DFT (r2SCAN) gives Li5Ce5Si4N12 (P-4b2, No. 117) a per-atom electron population of the occupied Ce(5d) states of 1.4, a centre of gravity of the occupied Ce 5d states with respect to the top of the valence band of -4.35 eV, a per-atom electron population of the occupied Ce(4f) states of 1.2, a centre of gravity of the occupied Ce 4f states with respect to the top of the valence band of -0.58 eV, a per-atom electron population of the occupied Si(3p) states of 1.1 and a centre of gravity of the occupied Si 3p states with respect to the top of the valence band of -6.29 eV.

DFT (r2SCAN) gives Ti9ZnGa2 (P4/mmm, No. 123) a per-atom electron population of the occupied Ti(3d) states of 3.0, an occupied Ti 3d band centre relative to EF of -1.25 eV, a per-atom electron population of the occupied Zn(3d) states of 9.9, an occupied Zn 3d band centre relative to EF of -7.03 eV, a per-atom electron population of the occupied Ga(4s) states of 1.2 and an occupied Ga 4s band centre relative to EF of -7.04 eV.

r2SCAN+rVV10 gives AuTeSe4 (C2/m, No. 12) a per-atom electron population of the occupied Au(5d) states of 9.5, an occupied Au 5d band centre relative to EF of -4.63 eV, a per-atom electron population of the occupied Te(5s) states of 2.0, an occupied Te 5s band centre relative to EF of -11.44 eV, a per-atom electron population of the occupied Te(5p) states of 3.7 and an occupied Te 5p band centre relative to EF of -3.63 eV.

r2SCAN+rVV10 gives Rb2Ga2Se3 (C2/m, No. 12) a per-atom electron population of the occupied Rb(4p) states of 6.0, a centre of gravity of the occupied Rb 4p states with respect to the top of the valence band of -11.16 eV, a per-atom electron population of the occupied Ga(4s) states of 1.1, a centre of gravity of the occupied Ga 4s states with respect to the top of the valence band of -6.39 eV, a per-atom electron population of the occupied Ga(4p) states of 1.8 and a per-atom electron population of the occupied Se(4p) states of 4.8.

DFT (r2SCAN) predicts that YMg3Ga2 (Immm, No. 71) has a per-atom electron population of the occupied Y(4d) states of 2.3, an occupied Y 4d band centre relative to EF of -2.09 eV, a per-atom electron population of the occupied Ga(4s) states of 1.4, an occupied Ga 4s band centre relative to EF of -6.63 eV, a per-atom electron population of the occupied Ga(4p) states of 3.3 and an occupied Ga 4p band centre relative to EF of -2.32 eV.

DFT (r2SCAN) gives TiVWIr (F-43m, No. 216) a per-atom electron population of the occupied Ti(3d) states of 2.9, an occupied Ti 3d band centre relative to EF of -2.61 eV, a per-atom electron population of the occupied V(3d) states of 3.8, an occupied V 3d band centre relative to EF of -2.45 eV, a per-atom electron population of the occupied W(5d) states of 5.2 and an occupied W 5d band centre relative to EF of -2.36 eV.

DFT (r2SCAN) predicts that Y2Au6Ga (P-3m1, No. 164) has a per-atom electron population of the occupied Y(4d) states of 2.0, an occupied Y 4d band centre relative to EF of -3.17 eV, a per-atom electron population of the occupied Au(5d) states of 9.6, an occupied Au 5d band centre relative to EF of -4.88 eV, a per-atom electron population of the occupied Ga(4s) states of 1.3 and an occupied Ga 4s band centre relative to EF of -7.16 eV.

DFT (r2SCAN) predicts that VAgGa (P21/m) has a per-atom electron population of the occupied V(3d) states of 3.9, an occupied V 3d band centre relative to EF of -1.41 eV, a per-atom electron population of the occupied Ag(4d) states of 9.8, an occupied Ag 4d band centre relative to EF of -5.24 eV, a per-atom electron population of the occupied Ga(4s) states of 1.2 and an occupied Ga 4s band centre relative to EF of -6.87 eV.

r2SCAN+rVV10 predicts that Sr3Sn2Bi4 (C2/c, No. 15) has a per-atom electron population of the occupied Sn(5s) states of 1.7, an occupied Sn 5s band centre relative to EF of -6.75 eV, a per-atom electron population of the occupied Sn(5p) states of 2.7, an occupied Sn 5p band centre relative to EF of -2.33 eV, a per-atom electron population of the occupied Bi(6s) states of 1.8 and an occupied Bi 6s band centre relative to EF of -10.76 eV.

DFT (r2SCAN) predicts that Y3PdGa3Ge2 (P-62m) has a per-atom electron population of the occupied Y(4d) states of 2.1, an occupied Y 4d band centre relative to EF of -2.80 eV, a per-atom electron population of the occupied Pd(4d) states of 9.2, an occupied Pd 4d band centre relative to EF of -4.01 eV, a per-atom electron population of the occupied Ga(4s) states of 1.1 and an occupied Ga 4s band centre relative to EF of -6.88 eV.

DFT (r2SCAN) predicts that spinel zinc gallate has a per-atom electron population of the occupied O(2p) states of 5.0 and a centre of gravity of the occupied O 2p states with respect to the top of the valence band of -2.38 eV.

DFT (r2SCAN) gives KTbO2 (R-3m, No. 166) a per-atom electron population of the occupied K(3p) states of 6.0, a centre of gravity of the occupied K 3p states with respect to the top of the valence band of -12.19 eV, a per-atom electron population of the occupied Tb(5d) states of 1.3, a centre of gravity of the occupied Tb 5d states with respect to the top of the valence band of -1.59 eV, a per-atom electron population of the occupied O(2p) states of 5.0 and a centre of gravity of the occupied O 2p states with respect to the top of the valence band of -1.05 eV.